First-principles data

corundum (Al2O3), hafnium-germanium pair (HfAl–GeAl), charge -1, spin 1/2, about C3 symmetry, nucleus: Al with 6 O at 1.86 to 1.99 Å, 3.33 Å from the atom with the most spin by r²SCAN on HSE06 geometries → quadrupole coupling constant CQ(²⁷Al) 2.39 MHz, local spin population from Voronoi analysis 0.009 electrons
wurtzite AlN, yttrium-hafnium pair (YAl–HfAl), charge -1, spin 1, about Cs symmetry, nucleus: Al with 4 N at 1.80 to 1.92 Å, 3.27 Å from the atom with the most spin, mean of 2 alike by r²SCAN on HSE06 geometries → quadrupole coupling constant CQ(²⁷Al) -5.16 MHz, local spin population from Voronoi analysis 0.014 electrons